We ran DD-PBE0 on HSE06 geometries on In on a lattice site (In_Si) in diamond cubic Si (space group Fd-3m) (charge 0, spin 1/2, about Cs symmetry, nucleus: Si with 4 Si at 2.35 to 2.36 Å, 6.14 Å from the atom with the most spin, mean of 2 alike) (remark: the cell is far too small for this state) and found that its Voronoi spin population of the atom is 0.019 electrons.